According to PET-OMat-S (machine-learned potential), Zn2CdHg3S3Te3 (Cm) has an incompressibility of 43 GPa.
At the PBE level, wurtzite aluminum arsenide shows an incompressibility of 67 GPa. When AlAs (F-43m) is measured, the bulk modulus is 78.1 GPa.
According to PET-OMat-S (machine-learned potential), ScTi3N4 (Cmmm) has an incompressibility of 250 GPa.
According to PBEsol, CoRu3Si8 (Pm-3m) has an incompressibility of 186 GPa.
At the rigid-ion Morse (force field) level, Li2Al2Si3GeO12 (P1) shows an incompressibility of 143 GPa.
According to EAM (force field), Co3Pt2Cu3 (P-4m2) has an incompressibility of 177 GPa.
According to PBE, rock-salt ZrN (Fm-3m) has an incompressibility of 251 GPa. In experiments on ZrN (Fm-3m), the bulk modulus is 248 GPa.
At the LDA level, RuIr3O8 (Cmmm) shows an incompressibility of 327 GPa.
According to MACE-MPA-0+D3(BJ) (machine-learned potential), HfZrBr2Cl6 (P1) has an incompressibility of 13 GPa.
According to LDA, BiSbSTe2 (R3m) has an incompressibility of 48 GPa.
According to PBEsol, Li4AgCl5 (I4/mmm) has an incompressibility of 38 GPa.
According to r²SCAN, Li2ScInO4 (I-4m2) has an incompressibility of 114 GPa.